DFT results

PET-OMat-S (machine-learned potential) run on Heusler Co2MnGa in Fm-3m, No. 225 finished: lowest zone-center optical phonon frequency (negative if imaginary) = 224.8 cm⁻¹